Q: What does DFT (r2SCAN) give for Sc2CS in I-42d?
A: The ΔHf is -1.23 eV atom⁻¹.